Relaxed structures from a DFT study of Cl on C's site at the C core of the basal 90° Shockley partial in SiC (P63mc)

They can include metastable forms and reference structures, such as a clean host or a free molecule. Learned potentials proposed many of the starting structures, and made any amorphous part.

The defect in the dipole's cell (C447ClSi448, charge +2, net moment 1 μB), relaxed in r2SCAN:
896
Lattice="19.5527 -20.1928 -1.5565 17.7566 20.1928 1.5522 0 0 12.3107" pbc="T T T"
C 8.87 -5.503 -0.052
Si 8.843 -2.422 -0.108
C 17.577 -17.963 -0.011
Si 19.366 -17.341 -0.004
C 19.454 -15.448 -0.007
Si 15.938 -14.794 -0.009
Si 21.24 -14.823 -0.006
C 15.969 -12.902 -0.011
C 21.283 -12.921 -0.01
Si 14.205 -12.275 -0.012
Si 19.511 -12.288 -0.01
Si 24.85 -12.309 -0.017
C 14.202 -10.397 -0.014
C 19.52 -10.394 -0.012
C 24.864 -10.399 -0.013
Si 12.427 -9.791 -0.015
Si 17.743 -9.766 -0.012
Si 23.083 -9.755 -0.012
Si 28.43 -9.759 -0.016
C 12.408 -7.907 -0.021
C 17.72 -7.871 -0.014
C 23.075 -7.845 -0.011
C 28.44 -7.832 -0.009
Si 8.873 -7.362 -0.029
Si 14.174 -7.292 -0.013
Si 19.492 -7.242 -0.013
Si 24.857 -7.198 -0.01
Si 30.231 -7.204 -0.017
C 14.132 -5.406 -0.01
C 19.436 -5.349 -0.013
C 24.828 -5.286 -0.006
C 30.257 -5.288 -0.021
Si 10.61 -4.894 -0.003
Si 5.393 -4.821 -0.009
Si 15.882 -4.75 -0.013
Si 21.205 -4.707 -0.013
Si 32.077 -4.687 -0.01
Si 26.618 -4.618 0.03
C 10.596 -3.007 -0.017
C 5.479 -2.932 0
C 15.769 -2.85 -0.012
C 21.087 -2.81 -0.017
C 32.159 -2.782 -0.015
Si 13.992 -2.259 0.002
Si 3.773 -2.242 0.024
Si 19.274 -2.197 -0.013
Si 24.645 -2.116 0.009
Si 30.372 -2.106 -0.028
C 13.777 -0.357 0.001
C 19.062 -0.311 -0.012
C 36.006 -0.303 -0.002
C 26.563 -2.684 0.09
C 4.036 -0.349 0.088
Si 5.903 0.234 0.146
Si 12.099 0.369 0.273
Si 27.172 0.538 0.368
Si 9.282 0.234 1.325
C 8.034 -3.076 1.427
Si 25.083 0.535 1.4
C 20.229 -17.979 1.539
Si 22.034 -17.361 1.545
C 22.118 -15.466 1.535
C 16.805 -15.43 1.529
Si 18.582 -14.807 1.53
Si 23.916 -14.85 1.528
C 13.325 -12.879 1.528
C 18.622 -12.91 1.528
C 23.953 -12.939 1.525
Si 16.856 -12.281 1.527
Si 22.176 -12.295 1.528
C 11.547 -10.406 1.525
C 16.859 -10.396 1.525
C 22.19 -10.394 1.527
C 27.538 -10.408 1.523
Si 9.77 -9.811 1.525
Si 15.085 -9.778 1.526
Si 20.408 -9.762 1.527
Si 25.758 -9.753 1.525
C 9.76 -7.942 1.515
C 15.062 -7.891 1.523
C 20.391 -7.861 1.526
C 25.76 -7.832 1.528
Si 11.522 -7.328 1.524
Si 16.826 -7.258 1.525
Si 22.168 -7.226 1.527
Si 27.547 -7.187 1.534
C 6.236 -5.472 1.528
C 11.498 -5.452 1.524
C 16.772 -5.368 1.525
C 22.118 -5.33 1.527
C 27.555 -5.268 1.546
Si 8.001 -4.91 1.489
Si 13.237 -4.79 1.524
Si 18.531 -4.727 1.525
Si 23.894 -4.676 1.531
Si 29.382 -4.655 1.532
C 13.15 -2.889 1.525
C 18.412 -2.831 1.524
C 23.776 -2.781 1.532
C 29.452 -2.758 1.533
Si 11.38 -2.306 1.526
Si 16.618 -2.218 1.531
Si 21.944 -2.175 1.527
Si 33.112 -2.172 1.529
C 16.399 -0.33 1.541
C 21.697 -0.292 1.524
C 33.356 -0.279 1.502
Si 19.905 0.331 1.531
Si 35.156 0.338 1.528
Si 29.925 0.396 1.524
C 8.955 2.114 1.455
C 14.386 2.182 1.536
C 19.73 2.222 1.534
C 24.913 2.387 1.548
Si 10.733 2.784 1.534
Si 16.17 2.832 1.536
Si 21.477 2.867 1.535
Si 31.857 2.895 1.545
C 5.248 4.695 1.542
C 10.689 4.668 1.528
C 16.071 4.716 1.536
C 21.399 4.75 1.542
C 31.92 4.783 1.544
Si 7.051 5.311 1.516
Si 12.472 5.329 1.537
Si 17.846 5.361 1.538
Si 23.15 5.404 1.549
Si 28.427 5.458 1.548
C 7.077 7.229 1.529
C 12.444 7.231 1.537
C 17.799 7.253 1.541
C 23.118 7.282 1.547
C 28.425 7.325 1.542
Si 10.653 7.859 1.535
Si 16.016 7.877 1.541
Si 21.342 7.886 1.544
Si 26.65 7.914 1.548
C 10.656 9.772 1.54
C 16.005 9.767 1.543
C 21.325 9.763 1.543
C 26.641 9.779 1.539
Si 14.228 10.407 1.543
Si 19.555 10.396 1.544
Si 24.863 10.378 1.542
C 24.859 12.249 1.539
C 14.248 12.31 1.547
C 19.565 12.286 1.547
Si 16.035 12.932 1.548
Si 21.338 12.895 1.546
C 21.379 14.777 1.55
C 2.878 -2.874 1.554
Si 6.345 -2.371 1.559
Si 27.661 -2.092 1.606
C 11.108 -0.409 1.567
C 1.334 -0.317 1.56
Si 3.135 0.302 1.582
Si 14.601 0.293 1.581
C 3.35 2.193 1.56
C 30.082 2.29 1.558
Si 5.175 2.795 1.558
Si 26.665 2.992 1.6
C 26.666 4.848 1.573
C 16.09 14.825 1.552
Si 17.883 15.45 1.554
C 17.998 17.346 1.562
Si 16.248 17.996 1.556
C 28.154 -0.238 1.737
C 6.721 -0.537 1.805
C 8.245 -0.546 2.587
Si 8.781 -2.371 2.943
C 8.872 -5.494 3.037
C 10.56 -2.936 3.048
Si 24.686 -2.12 3.041
C 24.414 -0.237 2.996
C 30.817 -0.248 3.015
Si 22.564 0.36 3.042
Si 7.923 2.735 3.003
C 7.95 4.648 3.038
C 17.572 -17.963 3.069
Si 19.362 -17.339 3.074
C 19.451 -15.446 3.071
Si 15.949 -14.781 3.068
Si 21.238 -14.821 3.071
C 15.976 -12.895 3.067
C 21.281 -12.919 3.067
Si 14.208 -12.278 3.068
Si 19.509 -12.287 3.067
Si 24.851 -12.309 3.061
C 14.205 -10.401 3.065
C 19.519 -10.394 3.066
C 24.865 -10.399 3.065
Si 12.43 -9.796 3.063
Si 17.742 -9.768 3.065
Si 23.083 -9.756 3.066
Si 28.43 -9.757 3.065
C 12.414 -7.921 3.055
C 17.719 -7.872 3.063
C 23.075 -7.845 3.066
C 28.439 -7.831 3.074
Si 8.876 -7.354 3.055
Si 14.172 -7.286 3.059
Si 19.491 -7.243 3.064
Si 24.858 -7.199 3.067
Si 30.232 -7.203 3.075
C 14.128 -5.402 3.055
C 19.435 -5.351 3.064
C 24.831 -5.29 3.067
C 30.259 -5.288 3.084
Si 5.391 -4.828 3.079
Si 10.604 -4.838 3.052
Si 15.875 -4.748 3.062
Si 21.202 -4.709 3.065
Si 32.083 -4.695 3.075
Si 26.621 -4.62 3.074
C 5.476 -2.949 3.099
C 15.765 -2.85 3.063
C 21.081 -2.815 3.064
C 32.179 -2.801 3.08
C 26.571 -2.688 3.077
Si 3.766 -2.251 3.096
Si 13.978 -2.249 3.073
Si 19.271 -2.199 3.064
Si 30.409 -2.11 3.07
C 3.957 -0.351 3.126
C 13.69 -0.363 3.116
C 19.053 -0.314 3.06
C 35.994 -0.301 3.08
Si 0.493 0.322 3.101
Si 17.264 0.316 3.071
Si 32.56 0.362 3.053
C 6.062 2.129 3.085
C 11.66 2.124 3.08
C 17.077 2.207 3.069
C 22.359 2.247 3.075
C 32.709 2.257 3.078
C 27.527 2.378 3.147
Si 13.458 2.795 3.082
Si 18.836 2.848 3.07
Si 24.076 2.93 3.098
Si 34.483 2.872 3.079
Si 29.277 3 3.093
C 13.379 4.685 3.073
C 18.744 4.732 3.076
C 24.033 4.801 3.099
C 29.3 4.853 3.082
Si 9.752 5.291 3.067
Si 15.163 5.343 3.077
Si 20.506 5.376 3.079
Si 25.785 5.445 3.106
Si 31.07 5.437 3.082
C 9.757 7.211 3.073
C 15.122 7.242 3.078
C 20.463 7.263 3.082
C 25.769 7.312 3.091
Si 7.974 7.867 3.071
Si 13.334 7.868 3.079
Si 18.685 7.881 3.08
Si 23.993 7.901 3.086
Si 29.31 7.918 3.082
C 13.33 9.769 3.082
C 18.67 9.766 3.082
C 23.98 9.769 3.081
Si 11.551 10.423 3.08
Si 16.897 10.402 3.082
Si 22.206 10.385 3.083
C 11.565 12.344 3.085
C 16.914 12.298 3.086
C 22.207 12.264 3.084
Si 18.693 12.918 3.087
Si 23.976 12.855 3.081
Si 13.363 12.954 3.084
C 18.745 14.807 3.092
C 13.407 14.852 3.086
Si 20.527 15.424 3.093
Si 15.216 15.469 3.09
C 15.323 17.367 3.092
Si 18.899 17.979 3.103
Si 5.743 0.239 3.178
Si 11.805 0.23 3.188
Si 27.876 0.565 3.442
Si 8.3 0.212 4.354
C 8.044 -3.017 4.525
Si 29.968 0.542 4.473
C 8.787 2.08 4.524
C 20.226 -17.977 4.613
Si 22.03 -17.356 4.619
C 22.117 -15.463 4.61
C 16.803 -15.432 4.608
Si 18.582 -14.809 4.61
Si 23.914 -14.846 4.604
C 13.322 -12.887 4.607
C 18.622 -12.911 4.607
C 23.952 -12.937 4.601
Si 16.856 -12.281 4.607
Si 22.176 -12.294 4.605
C 11.549 -10.409 4.602
C 16.859 -10.395 4.605
C 22.19 -10.394 4.605
C 27.537 -10.409 4.601
Si 9.771 -9.815 4.601
Si 15.084 -9.776 4.602
Si 20.409 -9.761 4.604
Si 25.758 -9.752 4.604
C 9.764 -7.95 4.59
C 15.061 -7.888 4.599
C 20.392 -7.859 4.603
C 25.759 -7.83 4.607
Si 11.524 -7.329 4.588
Si 16.825 -7.258 4.601
Si 22.171 -7.223 4.604
Si 27.542 -7.177 4.613
C 6.247 -5.468 4.608
C 11.503 -5.458 4.577
C 16.771 -5.369 4.6
C 22.126 -5.325 4.604
C 27.533 -5.244 4.624
Si 8.006 -4.88 4.57
Si 13.245 -4.802 4.595
Si 18.53 -4.727 4.602
Si 23.905 -4.669 4.604
Si 29.337 -4.603 4.609
C 2.878 -2.867 4.634
C 13.174 -2.915 4.599
C 18.413 -2.833 4.602
C 23.811 -2.766 4.595
C 29.334 -2.63 4.605
Si 11.405 -2.372 4.614
Si 6.356 -2.305 4.632
Si 16.62 -2.217 4.601
Si 21.957 -2.173 4.596
Si 33.122 -2.173 4.611
C 1.349 -0.317 4.65
C 16.415 -0.329 4.603
C 21.701 -0.293 4.57
C 33.356 -0.281 4.609
Si 14.613 0.293 4.611
Si 19.909 0.33 4.587
Si 35.152 0.339 4.62
Si 25.123 0.387 4.596
C 3.363 2.189 4.645
C 14.406 2.183 4.605
C 19.727 2.221 4.606
C 24.96 2.285 4.63
C 30.14 2.393 4.621
Si 10.672 2.697 4.595
Si 5.192 2.785 4.643
Si 16.174 2.833 4.607
Si 21.471 2.867 4.611
Si 31.891 2.938 4.619
C 10.654 4.623 4.607
C 5.253 4.688 4.625
C 16.076 4.717 4.612
C 21.396 4.751 4.617
C 26.663 4.835 4.648
C 31.94 4.811 4.619
Si 7.056 5.302 4.598
Si 12.453 5.306 4.61
Si 17.848 5.362 4.615
Si 23.144 5.416 4.625
Si 28.427 5.447 4.631
C 7.079 7.224 4.608
C 12.435 7.219 4.614
C 17.8 7.254 4.618
C 23.115 7.29 4.624
C 28.426 7.318 4.623
Si 10.652 7.862 4.613
Si 16.017 7.876 4.617
Si 21.34 7.89 4.621
Si 26.651 7.912 4.626
C 10.656 9.775 4.618
C 16.005 9.768 4.62
C 21.324 9.765 4.622
C 26.642 9.774 4.617
Si 14.228 10.409 4.62
Si 19.554 10.396 4.622
Si 24.864 10.378 4.62
C 24.861 12.25 4.617
C 14.247 12.313 4.623
C 19.564 12.285 4.625
Si 16.035 12.933 4.624
Si 21.337 12.893 4.625
C 16.089 14.826 4.628
C 21.376 14.774 4.63
Si 17.883 15.451 4.631
C 17.996 17.349 4.639
Si 16.244 17.996 4.634
Si 27.381 -2.064 4.672
C 6.563 -0.406 4.729
Si 3.164 0.299 4.68
Si 26.671 2.973 4.674
C 10.999 -0.541 4.813
C 26.895 -0.233 4.797
C 9.469 -0.557 5.546
Si 8.96 -2.393 5.99
C 17.576 -17.963 6.145
C 19.453 -15.448 6.149
Si 15.938 -14.795 6.146
Si 21.24 -14.822 6.15
C 15.97 -12.903 6.145
C 21.282 -12.92 6.145
Si 14.206 -12.276 6.143
Si 19.511 -12.288 6.145
Si 24.85 -12.309 6.139
C 14.204 -10.4 6.141
C 19.52 -10.394 6.143
C 24.864 -10.399 6.142
Si 12.429 -9.795 6.139
Si 17.743 -9.766 6.142
Si 23.083 -9.755 6.143
Si 28.43 -9.758 6.14
C 12.412 -7.917 6.132
C 17.72 -7.871 6.14
C 23.075 -7.845 6.144
C 28.44 -7.832 6.146
Si 8.877 -7.363 6.124
Si 14.172 -7.288 6.137
Si 19.492 -7.242 6.141
Si 24.857 -7.198 6.146
Si 30.231 -7.203 6.138
C 8.884 -5.51 6.101
C 14.13 -5.405 6.136
C 19.437 -5.35 6.14
C 24.828 -5.286 6.15
C 30.257 -5.288 6.135
Si 10.635 -4.897 6.127
Si 5.393 -4.818 6.144
Si 15.879 -4.751 6.138
Si 21.206 -4.707 6.141
Si 32.077 -4.687 6.145
C 10.647 -3.059 6.139
C 15.778 -2.856 6.141
C 21.09 -2.811 6.137
C 32.159 -2.782 6.141
Si 14.001 -2.256 6.134
Si 19.278 -2.198 6.137
Si 30.372 -2.106 6.127
C 13.802 -0.362 6.15
C 19.074 -0.312 6.135
C 24.236 -0.262 6.1
C 30.639 -0.215 6.08
Si 17.278 0.316 6.135
Si 22.496 0.351 6.123
Si 32.492 0.373 6.126
C 11.697 2.124 6.122
C 17.08 2.207 6.145
C 22.349 2.246 6.146
Si 7.943 2.729 6.106
Si 13.479 2.809 6.132
Si 18.84 2.847 6.148
C 7.958 4.646 6.135
C 13.387 4.694 6.147
Si 9.754 5.295 6.14
Si 15.168 5.349 6.149
Si 7.974 7.868 6.149
Si 19.365 -17.341 6.152
Si 26.618 -4.618 6.185
C 5.477 -2.93 6.154
C 26.563 -2.684 6.245
Si 3.773 -2.24 6.179
Si 24.645 -2.116 6.164
C 4.038 -0.347 6.244
C 36.002 -0.302 6.153
Si 12.005 0.237 6.154
Si 0.486 0.324 6.173
C 6.095 2.141 6.201
C 32.697 2.258 6.157
C 27.515 2.355 6.226
Si 24.07 2.934 6.151
Si 29.269 2.948 6.176
Si 34.478 2.869 6.161
C 18.746 4.731 6.153
C 24.029 4.803 6.157
C 29.293 4.822 6.169
Si 20.508 5.375 6.157
Si 25.784 5.442 6.18
Si 31.063 5.425 6.16
C 9.758 7.214 6.15
C 15.125 7.244 6.155
C 20.464 7.262 6.16
C 25.769 7.31 6.167
Si 13.336 7.868 6.151
Si 18.686 7.882 6.158
Si 23.993 7.9 6.163
Si 29.31 7.918 6.159
C 13.332 9.768 6.156
C 18.67 9.766 6.16
C 23.981 9.768 6.159
Si 11.553 10.419 6.158
Si 16.897 10.403 6.159
Si 22.207 10.387 6.16
C 11.571 12.333 6.163
C 16.913 12.299 6.163
C 22.211 12.267 6.162
Si 18.693 12.919 6.164
Si 23.982 12.858 6.158
Si 13.365 12.951 6.164
C 13.413 14.849 6.169
C 18.744 14.808 6.169
Si 20.526 15.428 6.171
Si 15.218 15.468 6.168
C 15.328 17.365 6.173
Si 18.9 17.98 6.183
Si 5.907 0.246 6.305
Si 27.172 0.538 6.524
Si 9.406 0.215 7.382
C 8.062 -3.035 7.534
Si 8.012 -4.888 7.615
Si 25.082 0.535 7.556
C 8.979 2.095 7.585
Si 10.755 2.784 7.639
C 20.228 -17.979 7.694
Si 22.034 -17.361 7.7
C 22.118 -15.466 7.691
C 16.805 -15.43 7.685
Si 18.582 -14.807 7.686
Si 23.915 -14.85 7.685
C 13.325 -12.88 7.683
C 18.622 -12.911 7.684
C 23.952 -12.94 7.681
Si 16.856 -12.282 7.682
Si 22.176 -12.295 7.684
C 11.549 -10.407 7.682
C 16.859 -10.396 7.68
C 22.19 -10.394 7.683
C 27.539 -10.41 7.679
Si 9.77 -9.814 7.68
Si 15.085 -9.78 7.679
Si 20.408 -9.762 7.682
Si 25.758 -9.754 7.681
C 9.762 -7.946 7.669
C 15.063 -7.893 7.675
C 20.39 -7.861 7.681
C 25.761 -7.833 7.684
Si 11.527 -7.34 7.674
Si 16.828 -7.26 7.678
Si 22.168 -7.226 7.682
Si 27.547 -7.187 7.689
C 6.246 -5.462 7.678
C 11.511 -5.472 7.671
C 16.775 -5.37 7.677
C 22.118 -5.331 7.682
C 27.555 -5.268 7.701
Si 13.247 -4.799 7.671
Si 18.535 -4.729 7.678
Si 23.894 -4.676 7.686
Si 29.382 -4.655 7.688
C 2.874 -2.874 7.705
C 13.176 -2.899 7.679
C 18.422 -2.834 7.678
C 23.777 -2.782 7.687
C 29.452 -2.758 7.689
Si 6.357 -2.363 7.695
Si 11.414 -2.326 7.65
Si 16.633 -2.22 7.675
Si 21.945 -2.175 7.682
Si 33.111 -2.172 7.685
C 11.194 -0.426 7.691
C 1.329 -0.317 7.712
C 16.442 -0.33 7.68
C 21.698 -0.293 7.679
C 33.356 -0.279 7.658
Si 3.126 0.305 7.73
Si 14.668 0.3 7.663
Si 19.906 0.33 7.684
Si 35.155 0.338 7.683
Si 29.925 0.396 7.68
C 3.348 2.195 7.715
C 14.405 2.187 7.68
C 19.73 2.221 7.688
C 30.082 2.29 7.714
C 24.912 2.386 7.704
Si 5.173 2.802 7.711
Si 16.181 2.837 7.683
Si 21.477 2.866 7.69
Si 31.857 2.895 7.7
C 5.247 4.699 7.699
C 10.694 4.669 7.678
C 16.077 4.721 7.689
C 21.399 4.75 7.697
C 26.666 4.848 7.728
C 31.92 4.782 7.699
Si 7.052 5.309 7.672
Si 12.476 5.333 7.683
Si 17.85 5.363 7.691
Si 23.151 5.403 7.705
Si 28.427 5.458 7.703
C 7.078 7.228 7.686
C 12.445 7.233 7.691
C 17.801 7.255 7.696
C 23.118 7.282 7.702
C 28.426 7.324 7.698
Si 10.654 7.861 7.691
Si 16.018 7.879 7.694
Si 21.343 7.887 7.699
Si 26.65 7.912 7.704
C 10.656 9.773 7.697
C 16.006 9.769 7.697
C 21.326 9.764 7.699
C 26.641 9.775 7.695
Si 14.228 10.407 7.698
Si 19.555 10.397 7.699
Si 24.864 10.378 7.697
C 24.861 12.247 7.695
C 14.247 12.31 7.702
C 19.566 12.286 7.702
Si 16.035 12.932 7.703
Si 21.339 12.895 7.701
C 16.089 14.825 7.707
C 21.379 14.778 7.705
Si 17.882 15.45 7.709
C 17.994 17.346 7.717
Si 16.246 17.996 7.711
Si 27.66 -2.092 7.762
Si 26.664 2.991 7.756
C 6.747 -0.529 7.938
C 28.154 -0.238 7.892
C 8.295 -0.536 8.676
Si 12.136 0.365 8.98
Si 8.778 -2.373 9.079
Si 7.941 2.713 9.142
C 17.572 -17.963 9.225
Si 19.362 -17.34 9.23
C 19.451 -15.447 9.226
Si 15.948 -14.781 9.224
Si 21.238 -14.822 9.227
C 15.976 -12.894 9.223
C 21.281 -12.92 9.223
Si 14.208 -12.277 9.223
Si 19.509 -12.288 9.223
Si 24.852 -12.311 9.216
C 14.205 -10.4 9.22
C 19.519 -10.395 9.222
C 24.866 -10.4 9.22
Si 12.43 -9.796 9.22
Si 17.742 -9.768 9.22
Si 23.083 -9.756 9.221
Si 28.43 -9.758 9.22
C 12.415 -7.918 9.216
C 17.719 -7.872 9.219
C 23.075 -7.846 9.221
C 28.44 -7.831 9.229
Si 8.871 -7.356 9.202
Si 14.178 -7.295 9.212
Si 19.491 -7.243 9.22
Si 24.858 -7.2 9.222
Si 30.232 -7.203 9.231
C 8.863 -5.491 9.179
C 14.14 -5.411 9.206
C 19.435 -5.351 9.22
C 24.831 -5.29 9.222
C 30.259 -5.288 9.24
Si 10.596 -4.878 9.168
Si 5.392 -4.827 9.225
Si 15.888 -4.752 9.214
Si 21.203 -4.709 9.221
Si 32.083 -4.695 9.231
Si 26.621 -4.62 9.23
C 10.557 -2.959 9.169
C 5.476 -2.949 9.234
C 15.784 -2.852 9.217
C 21.083 -2.816 9.22
C 32.179 -2.801 9.236
C 26.571 -2.688 9.233
Si 3.764 -2.251 9.241
Si 14.014 -2.256 9.198
Si 19.273 -2.2 9.221
Si 24.685 -2.12 9.197
Si 30.409 -2.11 9.226
C 13.821 -0.354 9.22
C 19.056 -0.315 9.219
C 35.994 -0.301 9.235
C 24.412 -0.237 9.153
C 30.817 -0.248 9.171
Si 17.271 0.317 9.225
Si 22.561 0.36 9.199
Si 32.56 0.362 9.209
C 6.068 2.128 9.233
C 11.717 2.152 9.201
C 17.079 2.208 9.224
C 22.357 2.247 9.231
C 32.709 2.257 9.234
Si 13.508 2.84 9.224
Si 18.839 2.849 9.225
Si 34.483 2.872 9.235
Si 29.277 3 9.248
C 7.958 4.632 9.191
C 13.394 4.708 9.225
C 18.746 4.733 9.231
C 29.3 4.853 9.238
Si 9.757 5.283 9.215
Si 15.177 5.357 9.23
Si 20.507 5.376 9.234
Si 31.07 5.437 9.238
C 9.759 7.206 9.229
C 15.127 7.25 9.234
C 20.464 7.263 9.237
C 25.769 7.312 9.247
Si 7.976 7.865 9.227
Si 13.336 7.87 9.233
Si 18.686 7.883 9.235
Si 23.993 7.901 9.241
Si 29.31 7.917 9.237
C 13.331 9.77 9.237
C 18.67 9.767 9.237
C 23.98 9.768 9.237
Si 11.551 10.423 9.236
Si 16.897 10.403 9.237
Si 22.207 10.387 9.238
C 11.565 12.344 9.24
C 16.914 12.299 9.241
C 22.21 12.268 9.239
Si 18.693 12.918 9.242
Si 23.981 12.86 9.232
Si 13.363 12.954 9.24
C 18.744 14.807 9.246
C 13.407 14.852 9.242
Si 20.525 15.424 9.246
Si 15.215 15.469 9.245
C 15.322 17.367 9.248
C 3.948 -0.352 9.265
Si 5.727 0.243 9.296
Si 0.492 0.322 9.255
C 27.527 2.379 9.302
Si 24.075 2.93 9.254
C 24.032 4.801 9.254
Si 25.784 5.444 9.262
Si 18.896 17.979 9.256
Si 27.876 0.566 9.597
Si 8.249 0.209 10.516
Si 29.968 0.542 10.628
C 9.762 -7.939 10.743
Si 11.523 -7.324 10.746
C 11.501 -5.422 10.736
Si 7.998 -4.881 10.716
Si 13.281 -4.835 10.748
C 8.032 -3.018 10.664
C 13.211 -2.927 10.745
Si 11.43 -2.724 10.73
Cl 11.108 -0.447 10.731
C 21.698 -0.293 10.729
Si 19.904 0.33 10.749
C 8.81 2.054 10.681
Si 10.689 2.688 10.735
Si 7.059 5.294 10.75
C 20.228 -17.978 10.768
Si 22.032 -17.359 10.774
C 22.118 -15.465 10.764
C 16.803 -15.432 10.764
Si 18.582 -14.809 10.766
Si 23.915 -14.849 10.759
C 13.322 -12.886 10.762
C 18.622 -12.911 10.763
C 23.953 -12.94 10.756
Si 16.856 -12.281 10.762
Si 22.176 -12.295 10.76
C 11.548 -10.406 10.758
C 16.859 -10.395 10.761
C 22.19 -10.394 10.76
C 27.538 -10.412 10.755
Si 9.771 -9.811 10.756
Si 15.085 -9.777 10.759
Si 20.409 -9.761 10.76
Si 25.759 -9.753 10.759
C 15.062 -7.889 10.756
C 20.392 -7.859 10.759
C 25.759 -7.831 10.762
Si 16.827 -7.259 10.758
Si 22.171 -7.223 10.76
Si 27.542 -7.177 10.768
C 6.243 -5.468 10.759
C 16.772 -5.368 10.758
C 22.125 -5.325 10.76
C 27.532 -5.244 10.78
Si 18.532 -4.727 10.759
Si 23.905 -4.669 10.759
Si 29.336 -4.603 10.764
C 2.882 -2.867 10.786
C 18.413 -2.832 10.76
C 23.81 -2.766 10.751
C 29.334 -2.63 10.761
Si 6.336 -2.311 10.769
Si 16.623 -2.216 10.761
Si 21.956 -2.173 10.753
Si 33.122 -2.173 10.767
Si 27.38 -2.064 10.828
C 6.505 -0.411 10.838
C 1.351 -0.318 10.803
C 16.416 -0.326 10.767
C 33.356 -0.281 10.764
Si 3.166 0.296 10.832
Si 14.634 0.316 10.77
Si 35.153 0.339 10.777
Si 25.122 0.387 10.752
C 3.366 2.186 10.798
C 14.411 2.198 10.764
C 19.725 2.221 10.764
C 24.96 2.285 10.785
C 30.14 2.393 10.777
Si 5.196 2.78 10.795
Si 16.187 2.84 10.765
Si 21.47 2.867 10.767
Si 31.891 2.938 10.774
Si 26.671 2.973 10.829
C 10.665 4.608 10.756
C 5.256 4.684 10.779
C 16.08 4.723 10.768
C 21.396 4.751 10.773
C 26.663 4.835 10.804
C 31.94 4.811 10.775
Si 12.46 5.311 10.763
Si 17.852 5.365 10.771
Si 23.144 5.416 10.781
Si 28.427 5.448 10.787
C 7.08 7.218 10.762
C 12.436 7.22 10.769
C 17.802 7.256 10.774
C 23.114 7.29 10.779
C 28.425 7.318 10.779
Si 10.652 7.861 10.767
Si 16.019 7.881 10.773
Si 21.34 7.89 10.776
Si 26.651 7.912 10.783
C 10.656 9.773 10.773
C 16.006 9.77 10.776
C 21.324 9.766 10.776
C 26.641 9.776 10.773
Si 14.229 10.41 10.775
Si 19.554 10.397 10.777
Si 24.863 10.378 10.774
C 14.247 12.313 10.778
C 19.565 12.286 10.78
C 24.859 12.251 10.772
Si 16.035 12.933 10.78
Si 21.337 12.894 10.779
C 16.089 14.826 10.783
C 21.377 14.775 10.782
Si 17.883 15.451 10.786
C 17.996 17.349 10.794
Si 16.244 17.996 10.79
C 26.895 -0.233 10.952
C 8.885 -0.59 12.044
C 30.639 -0.215 12.235
C 24.236 -0.262 12.255
Si 0.491 0.323 12.329
Si 17.261 0.317 12.308
Si 22.496 0.351 12.279
Si 32.493 0.373 12.282
C 11.702 2.148 12.297
C 17.076 2.207 12.308
C 22.349 2.246 12.302
C 32.697 2.258 12.312
Si 7.945 2.724 12.27
Si 13.498 2.834 12.296
Si 18.838 2.846 12.307
Si 24.07 2.934 12.307
Si 29.269 2.948 12.331
Si 34.479 2.869 12.316
C 7.96 4.64 12.287
C 13.389 4.704 12.304
C 18.745 4.731 12.31
C 24.029 4.803 12.313
C 29.293 4.822 12.324
Si 9.757 5.285 12.296
Si 15.173 5.354 12.306
Si 20.507 5.375 12.313
Si 25.784 5.442 12.336
Si 31.063 5.426 12.316
C 9.76 7.207 12.303
C 15.126 7.247 12.31
C 20.463 7.262 12.315
C 25.769 7.311 12.323
Si 7.975 7.864 12.303
Si 13.336 7.868 12.309
Si 18.686 7.882 12.314
Si 23.993 7.901 12.319
Si 29.31 7.919 12.315
C 13.332 9.767 12.312
C 18.67 9.766 12.316
C 23.98 9.769 12.314
Si 11.553 10.418 12.313
Si 16.897 10.403 12.316
Si 22.206 10.387 12.315
C 11.571 12.332 12.318
C 16.914 12.299 12.319
C 22.209 12.267 12.317
Si 18.693 12.919 12.319
Si 23.98 12.857 12.313
Si 13.365 12.951 12.32
C 13.413 14.849 12.324
C 18.746 14.809 12.324
Si 20.528 15.427 12.325
Si 15.219 15.468 12.324
C 15.329 17.365 12.329
Si 18.902 17.979 12.337
C 6.099 2.131 12.353
C 27.516 2.355 12.381
